Calculations on LiCu2Se2 in P-3m1 with r2SCAN yield a phonon-limited resistivity at room temperature along the most conductive direction (r2SCAN) of 43.97 micro-ohm cm.
Calculations on Os$_2$ScZr in Fm$\bar{3}$m with r2SCAN yield a phonon-limited resistivity at room temperature along the most conductive direction (r2SCAN) of 4.98 micro-ohm cm.
With r2SCAN, we obtain for ordered Hf$_{1.5}$Ti$_{0.5}$InC in P3m1 a phonon-limited resistivity at room temperature along the most conductive direction (r2SCAN) of 9.22 micro-ohm cm.
Calculations on La$_4$SnTe$_3$ in P2/c with r2SCAN yield a phonon-limited resistivity at room temperature along the most conductive direction (r2SCAN) of 29.22 micro-ohm cm, a ratio of the largest to the smallest principal resistivity calculated with r2SCAN of 1.13, a phonon contribution to the resistivity at 77 K (Ziman formula, r2SCAN meta-GGA) of 6.27 micro-ohm cm, a temperature coefficient of the phonon-limited resistivity at room temperature in r2SCAN of 0.346 % per K, a Drude scattering time τ at room temperature of 13.1 fs and a Drude plasma frequency calculated with r2SCAN of 3.45 eV.
Calculations on mitrofanovite Pt$_3$Te$_4$ with r2SCAN yield a phonon-limited resistivity at room temperature along the most conductive direction (r2SCAN) of 14.44 micro-ohm cm, a ratio of the largest to the smallest principal resistivity calculated with r2SCAN of 3.40, a phonon contribution to the resistivity at 77 K (Ziman formula, r2SCAN meta-GGA) of 3.70 micro-ohm cm, a temperature coefficient of the phonon-limited resistivity at room temperature in r2SCAN of 0.348 % per K, an electron transport lifetime τ$_{tr}$ at room temperature (Drude model, r2SCAN) of 15.4 fs and a Drude plasma frequency calculated with r2SCAN of 4.10 eV.
With r2SCAN, we obtain for Er2CuGa in P4/mmm a phonon-limited resistivity at room temperature along the most conductive direction (r2SCAN) of 33.37 micro-ohm cm.
Calculations on Ag2Au9In in C2/m with r2SCAN yield a phonon-limited resistivity at room temperature along the most conductive direction (r2SCAN) of 6.04 micro-ohm cm, a ratio of the largest to the smallest principal resistivity calculated with r2SCAN of 1.22, a ρ$_{ph}$(77 K) from Ziman's resistivity formula of 1.54 micro-ohm cm, a temperature coefficient of the phonon-limited resistivity at room temperature in r2SCAN of 0.340 % per K, an electron transport lifetime τ$_{tr}$ at room temperature (Drude model, r2SCAN) of 13.5 fs and a Drude plasma frequency calculated with r2SCAN of 7.27 eV.
With r2SCAN, we obtain for Hf2Ti2C3 in C2/m a phonon-limited resistivity at room temperature along the most conductive direction (r2SCAN) of 13.53 micro-ohm cm, a ratio of the largest to the smallest principal resistivity calculated with r2SCAN of 3.30, a phonon contribution to the resistivity at 77 K (Ziman formula, r2SCAN meta-GGA) of 1.57 micro-ohm cm, a temperature coefficient of the phonon-limited resistivity at room temperature in r2SCAN of 0.478 % per K, an electron transport lifetime τ$_{tr}$ at room temperature (Drude model, r2SCAN) of 18.5 fs and a Drude plasma frequency calculated with r2SCAN of 3.59 eV.